DFT results

## Zr₂Ta₃Ge₄ (P2₁/c, No. 14), Sc replacing Ta (14-fold site), 1 in every 12 substituted
SOGGA results
remark: doubtful: it includes the strain energy of another functional's geometry
energy of substitution: -0.71 eV

## SnTe2 (P-3m1), neutral Te-on-Sn antisite, 27-atom cell
rev-vdW-DF2 results
electronic DOS in a window of about ±0.4 eV centered on the Fermi energy: 0.577 states/eV per atom